First-principles data

## splitting of surface-bound PF3 into surface-bound PF2 and one fluorine adatom on the nickel/silicon-terminated (010) face of NiSi (b the shortest axis, c the longest)
RPBE//rev-vdW-DF2 results
remark: not checked against measurements
reaction energy (each species adsorbed separately): -0.96 eV

## C diffusion along the symmetric tilt grain boundary of hcp Ru with boundary plane (11-24) and tilt axis [1-100]
r2SCAN meta-GGA results
remark: this method missed its lab check
activation energy including any defect formation (along [1-100]): 1.67 eV
activation energy including any defect formation (along [22-4-3]): 1.35 eV
activation energy in the easiest direction minus the bulk's: -0.11 eV
activation energy in the easiest direction minus the bulk's, plus the segregation energy: -1.53 eV

## CHCHCCH* dissociation to CHCCHC* + H* at the (100) surface of iridium
harmonic transition-state theory on rev-vdW-DF2 results
remark: this method missed its lab check on barriers
log10 of the forward rate constant in s⁻¹ (200 °C): 5.4
log10 of the forward rate constant in s⁻¹ (300 °C): 6.8
log10 of the forward rate constant in s⁻¹ (400 °C): 7.7
log10 of the backward rate constant in s⁻¹ (300 °C, per site at unit coverages): 7.0

## fluorinated α-Al2O3(0001) with 10.2×10¹⁴ F/cm², ligand transfer F* + GeCl4 → Cl* + GeFCl3, which hands Cl to a top Al atom (originally bonded to 2 O and 2 F), surface area of 1.37 nm² per cell
r2SCAN+rVV10 results
remark: this method missed its lab check on barriers; a more strongly bound state lies off this path; the starting site has a lower form
overall barrier (largest rise from any state to a later one, desorption included): 0.74 eV

## H_i defect in amorphous In-Si-Zn oxide, cation ratio In:Si:Zn = 3:1:2, total charge -1, hydroxyl O with neighbours Zn (1.90 Å) and In (2.11 Å), 1.63 Å between H and the next O
r2SCAN meta-GGA results
remark: a learned potential made the glass; this method's wavenumbers just missed their lab check
harmonic O-H stretch wavenumber: 3148 cm-1
O-H bond length: 0.992 Å
Bader charge of H: 0.61 e

## NbAl3 (I4/mmm), D022 structure, under a constant hydrostatic tension of 2 GPa, in tension along [001], other stresses relaxed, stress and strain counted from the hydrostatic state
RPBE results
true tensile stress (at 15% tensile strain): 23.3 GPa

## monoclinic HfO2, complex of a substitutional indium impurity at the hafnium site and a substitutional tin impurity at the hafnium site, charge 0, spin 1/2, about C1 symmetry, nucleus: O with 2 Hf at 2.01 to 2.04 Å and 1 In at 2.20 Å, 2.8 Å from the atom with the most spin
HSE06 hybrid DFT results
remark: a lower, rearranged state exists
principal ¹⁷O hyperfine value (smallest in size): 1.61 MHz
principal ¹⁷O hyperfine value (middle in size): 1.66 MHz
principal ¹⁷O hyperfine value (largest in size): -11.5 MHz
core-polarization part of the isotropic ¹⁷O hyperfine coupling: 3.40 MHz

## amorphous multicomponent oxide with In, Ga and Zn cations in a mole ratio of 2:3:1, O atom (bonded to 1 In and 2 Ga; 3.97 Å from the defect) at an O vacancy holding two H (charge +2; as one H on metal and a hydroxyl; the missing O was bonded to 1 In and 2 Ga; nearest metals Ga at 1.9 Å, In at 1.9 Å, Ga at 3.1 Å, Ga at 3.2 Å and Ga at 3.6 Å)
HSE06 on r2SCAN geometries results
remark: such values missed their lab check; a learned potential made the glass; includes a lasting rearrangement of the glass
quadrupole coupling C_Q of ¹⁷O: 4.61 MHz

## cyclo[C(CH2)CCCHCH] adsorbate on Al-terminated D023-ZrAl3(110)
r2SCAN+rVV10//rev-vdW-DF2 results
remark: the same calculation in rev-vdW-DF2 missed its lab check
formation energy (against CH4(g) and H2(g)): 7.52 eV

## substitutional C on the Si sublattice with added H, close to the interface of SiO2 on 4H-SiC(11-20), 0.9 Å into the 4H-SiC from interface 1
r2SCAN meta-GGA results
remark: one site in one model; a metastable level in HSE06; its depth differs with its charge; the same calculation in HSE06 missed its lab check
transition level above valence band of 4H-SiC (+1/0): 1.48 eV
transition level above valence band of 4H-SiC (0/-1): 1.00 eV

## wurtzite AlN, complex of a substitutional zirconium impurity at the aluminum site and interstitial nitrogen, charge -1, spin 1/2, about C1 symmetry, nucleus: Al with 5 N at 1.89 to 1.97 Å, 1.89 Å from the atom with the most spin
r2SCAN on HSE06 geometries results
remark: this charge is never the stable one
quadrupole coupling eQVzz/h of ²⁷Al: 4.26 MHz
net spin on the atom (in its Voronoi cell): 0.001 electrons

## reaction of H2SO4 with WO2(OH)–OWO2OH (model compound for WO3) that cleaves the W–O linkage in aqueous solution, explicit solvation by 3 extra waters, 1 molar etchant in preassociated form, bond from metal to entering group formed first
ωB97M-V/SMD//B3LYP-D4 results
remark: this method missed its lab check; includes the metal's uptake of water; the metal may hold too few waters; forms with a further bridge, which can be much lower, were left out
electronic energy of the reactant complex relative to the separated reactants: -109.1 kJ/mol
electronic energy of the first transition state relative to the separated reactants (W-O forms): -104.6 kJ/mol
electronic energy of the first intermediate relative to the separated reactants (with the bond whole and a new group other than water on the metal): -128.3 kJ/mol
electronic energy of the second transition state relative to the separated reactants (W-O forms): -104.8 kJ/mol
electronic energy of the second intermediate relative to the separated reactants (with the bond whole and a new group other than water on the metal): -129.5 kJ/mol
electronic energy of the third transition state relative to the separated reactants (W-O breaks): -87.6 kJ/mol

## α-cristobalite SiO2(101) with 4.9 single silanols per nm², reaction O-SiH2Me* + O3 → O-SiH2(OOOMe)* (oxidant's insertion; following O-H* + SiH3Me → O-SiH2Me* + H2; the grafted Si is bonded to one O of the surface), 1.63 nm² cell
transition-state theory on HSE06-D3(BJ)//r2SCAN+rVV10 results
remark: not checked against measurements; a lower path may exist; one determinant describes ozone poorly
log10 of the rate of crossing the barrier in s⁻¹ (from the gas at 1 Torr, per free site, 100 °C): -10.2
log10 of the rate of crossing the barrier in s⁻¹ (from the gas at 1 Torr, per free site, 200 °C): -7.7
log10 of the rate of crossing the barrier in s⁻¹ (from the gas at 1 Torr, per free site, 300 °C): -6.1
log10 of the rate of crossing the barrier in s⁻¹ (from the gas at 1 Torr, per free site, 400 °C): -4.9
log10 of the rate constant of crossing the barrier in s⁻¹ (from the adsorbed state, 100 °C): -2.4
log10 of the rate constant of crossing the barrier in s⁻¹ (from the adsorbed state, 200 °C): 0.6

## amorphous multicomponent oxide with In, Ga and Zn cations in a mole ratio of 1:2:1, O atom (neighbours Ga at 1.94 Å (which has 5 O), Zn at 2.09 Å (4 O), In at 2.23 Å (6 O), In at 2.38 Å (6 O)), pristine, quenched model 7, 1 eV broadening, energies calibrated against the measured ZnO peak
LAK with a full core hole on r2SCAN geometries results
remark: such values missed their lab check; a learned potential made the glass
onset of the O K-edge absorption (where the cross-section reaches 0.25 Mb): 531.73 eV
centroid of the O K-edge absorption (over 528 to 548 eV): 538.53 eV
peak energy of the O K-edge absorption (1st of 3 peaks): 533.6 eV
peak energy of the O K-edge absorption (2nd of 3 peaks): 538.0 eV
peak energy of the O K-edge absorption (3rd of 3 peaks): 540.3 eV

## reaction Si3H8* → SiH3SiH2* + SiH3* on Ru/Si-terminated CsCl-type RuSi(110) precovered with 3.1 PF3 per nm², in-plane cell area 0.97 nm²
harmonic transition-state theory on optB88-vdW//rev-vdW-DF2 results
remark: the same calculation in rev-vdW-DF2 missed its lab check on clean surfaces' barriers; the saddle has no imaginary mode on a rigid slab; the barrier may be too low, as DFT didn't follow the whole path
log10 of the reaction probability per collision from the gas (300 °C, if the layer doesn't block it): 0.0

## As dangling bond (backed by two Ga and one As) with S in place of the As near the interface of Al2O3 on As-terminated GaAs(001), depth 1.2 Å in GaAs from interface 2, between its lower As-terminated (001) face and Al2O3
TASK results
remark: one site in one model; shallow levels aren't counted
stable charge with the Fermi level at the VBM of GaAs: 0.00 e
stable charge with the Fermi level at the CBM of GaAs: -2 e

## Hf_Si substitutional defect near the interface of Hf0.5Zr0.5O2(100) in its orthorhombic phase on amorphous SiO2, 2.1 Å into the amorphous SiO2 from interface 2, at a site bonded to 4 O, Fermi level at the VBM of orthorhombic Hf0.5Zr0.5O2, against hcp Hf and Si
r2SCAN meta-GGA results
remark: one site in one model; includes a wider rearrangement of the stack; not converged with the cell's size; its depth differs with its charge; not checked against measurements
formation energy (charge +3): -3.33 eV

## bare 2×2-reconstructed Si(111) containing adatoms and rest atoms, following iodine adsorption to 7.8 × 10¹⁴ cm⁻², removal of one surface atom as SiI2(g), surface area of 1.53 nm² per cell
rev-vdW-DF2//r2SCAN+rVV10 results
remark: not checked against measurements; a rebuilt layer, which a real surface needn't reach; an upper bound
removal energy (at the easiest site found, with any ligands taken from the surface): 1.95 eV

## CCHCO on the (111) surface of platinum
RPBE//rev-vdW-DF2 results
remark: the same calculation in rev-vdW-DF2 missed its lab check
formation energy (against CH4(g), H2O(g) and H2(g)): 4.93 eV

## O diffusion along the Σ5 (310)[001] symmetric tilt grain boundary in bcc Nb
RPBE results
remark: the same calculation in r2SCAN missed its lab check
activation energy including any defect formation (along [001]): 0.46 eV
activation energy including any defect formation (along [1-30]): 0.46 eV
activation energy in the easiest direction minus the bulk's: -0.46 eV
activation energy in the easiest direction minus the bulk's, plus the segregation energy: -0.71 eV

## wurtzite BeO, antimony diffusing interstitially, path: the lowest for long-range travel within one plane, charge -1
r2SCAN meta-GGA results
remark: a rival form or path lies close; not checked against measurements
lowest principal value of the saddle's elastic dipole less the ground state's orientation average (positive if it expands the crystal): -12.3 eV
middle principal value of the saddle's elastic dipole less the ground state's orientation average (positive if it expands the crystal): -4.8 eV
highest principal value of the saddle's elastic dipole less the ground state's orientation average (positive if it expands the crystal): 24.7 eV

## molybdenum on the aluminum site near the a-Al2O3/1L-MoS2 interface, 2.9 Å into the amorphous Al2O3 from interface 1, at a site bonded to 4 O, Fermi level at the VBM of monolayer MoS2, against bcc Mo and fcc Al
HSE06+D3(BJ) results
remark: one site in one model; not converged with the cell's size; a hybrid's energy for a metal is a doubtful reference; not checked against measurements
formation energy (charge +1): 2.66 eV

## the aqueous oxidation of the Si-Si bond of SiF3-SiH3 (a cluster model of silicon) by ClO⁻, 3 further explicit waters, etchant at 1 mol/L, an alternative to the lowest path found, multistep oxidation
ωB97M-V/C-PCM//B3LYP-D4 results
remark: this method missed its lab check; rough, as a constrained structure stands in for a saddle; only the oxidant's O transfer was searched, and its Cl transfer may be much faster
Gibbs energy barrier at 25 °C (largest rise from the reactants or any minimum reached first): 63.7 kJ/mol

## the aqueous oxidation of the Si-Si bond of SiH(OSiH3)2-SiH3 (a cluster model of silicon's native oxide) by H2O2 with HF, 3 further explicit waters, etchant at 1 mol/L, its parts already together, one-step oxidation
LC-ωPBE-D3(BJ)/SMD//B3LYP-D4 results
remark: this method missed its lab check
Gibbs energy of the reactant complex relative to the separated reactants (25 °C): 33.3 kJ/mol
Gibbs energy of the transition state relative to the separated reactants (2 Si-O bonds form, Si-Si breaks, O-O breaks and 4 H transfers, 25 °C): 126.9 kJ/mol
Gibbs energy of the product complex relative to the separated reactants (25 °C): -516.9 kJ/mol

## a bilayer of GaSe-type Ga2SSe (Se-Ga-Ga-S from the bottom) on GaSe sliding from AbbA BaaB to AbbA CbbC stacking, sites lettered from the bottom, anions in capitals, strained to a common lattice
DFT-LDA results
remark: not checked against measurements
peak interlayer shear stress (out of AbbA BaaB stacking): 280 MPa

## GaN(0001) with OH (θ = 3/4) and H2O (θ = 1/4) coadsorbed on separate top-layer Ga atoms, surface O atom (bonded to H and Ga; accepting an H bond from O, donating an H bond to Cl; 0.1 Å below the adsorbate-free surface's top heavy atom) beside the adsorbed product of the step O-H* + Si2Cl6 → O-Si(SiCl3)Cl2* + HCl (SiCl3 = trichlorosilyl), areal coverage of 0.95 per square nanometer
r2SCAN on r2SCAN+rVV10 geometries results
remark: the slab has an unscreened polarization field; the surface is metastable, as it has a lower form; the product may have lower forms
Bader charge of O (ground state): -1.29 e
Bader charge of O (with the core hole, counting its charge): -0.85 e

## hydroxylated β-Ga2O3(010), with 5.8 terminal OH and 5.8 bridging OH per nm², etch step *Ga + *OH + HBr(g) → *Ga-Br + H2O(g) (HBr turning OH into H2O), 1.37 nm² cell
r2SCAN+rVV10 results
length of the new Ga-Br bond in the product: 2.48 Å

## wurtzite ZnO, complex of a substitutional silver impurity at the zinc site and a substitutional nitrogen impurity at the oxygen site, charge -1, spin 1/2, about C3v symmetry, nucleus: O with 3 Zn at 1.92 to 1.93 Å and 1 Ag at 2.25 Å, 3.59 Å from the atom with the most spin, mean of 3 alike
HSE06 hybrid DFT results
principal ¹⁷O hyperfine value (smallest in size): -3.14 MHz
principal ¹⁷O hyperfine value (middle in size): -3.20 MHz
principal ¹⁷O hyperfine value (largest in size): -18.5 MHz
core-polarization part of the isotropic ¹⁷O hyperfine coupling: 4.06 MHz

## anatase TiO2 (I41/amd, tetragonal), substitutional bismuth impurity at the titanium site, total magnetization (μB): 1 for q = 0, 0 for q = -1
HSE06 hybrid DFT results
remark: one charge is never the lowest (negative U); such energies were too low in their lab check
vertical emission energy if radiative (electron capture at charge 0): 0.41 eV
vertical photoionization energy (electron release from charge -1): 2.24 eV

## rutile TiO2 with 2 In_Ti and 2 H_i per 8-f.u. cell, most stable of the arrangements considered, mechanically free, symmetry Pm
HSE06 on r2SCAN+rVV10 geometries results
remark: not checked against measurements
calculated band gap: 3.96 eV

## uncovered (111) face of aluminum, surface Al atom (bonded to H and 9 Al; 0.2 Å above the adsorbate-free surface's top heavy atom) beside the adsorbed product of the step NH3 → NH2* + H* (NH3 dissociates at a bond to H), areal coverage of 0.91 per square nanometer
PBEsol ΔSCF on r2SCAN+rVV10 geometries results
remark: its lab check passed, but had no case like this; the product may have lower forms
core-level Al 2p3/2 binding energy (from the Fermi level, calibrated to one measured line): 72.48 eV
core-level Al 2p3/2 binding-energy shift (relative to the substrate's own line): -0.16 eV

## a-Ir65Ta35, melt-quenched, static structure
LDA + Kubo-Greenwood on PBEsol geometries results
remark: the same calculation in r2SCAN missed its lab check on glasses; a learned potential made the glass
residual resistivity: 182 μΩ cm